beta-Y2Si2O7 in C2/m, -1% biaxial strain in the (001) plane
functional: HSE06+BSE
refractive index at 589 nm including excitonic effects: 1.847
observed: unstrained Y2Si2O7 (phase not stated): refractive index 1.744 (at 589 nm, greatest principal value)